| Crystal | Symmetry | Method | Atomic volume [Å^3/atom] |
|---|---|---|---|
| CuPt-ordered In0.5Ga0.5Sb | - | PET-MAD-S 1.6 (machine-learned potential) | 32.0 |
| LuF3 | P-3m1 | SevenNet-0 (machine-learned potential) | 13.8 |